gaseous bis(cyclopentadienyl)dimethylzirconium (ZrCp2Me2), C atom (bonded to 3 H and Zr; one of 2 alike), isolated-molecule calculation
functional: PBEsol ΔSCF on r2SCAN+rVV10 geometries
remark: its lab check passed, but lacked some of these elements
carbon 1s ionisation energy referred to the vacuum level and calibrated against one measured line: 288.52 eV
shift in C 1s core ionisation energy relative to carbon attached to 4 H in CH₄ gas: -2.32 eV